{"formula": "ZrCl4 adsorbed on Si(111), with one CH3 on each top Si atom", "case": "coverage 0.87 per nm², intact", "xc": "RPBE-D3//r2SCAN+rVV10", "remark": "not checked against measurements", "adsorption energy (negative if bound) [eV]": -0.37}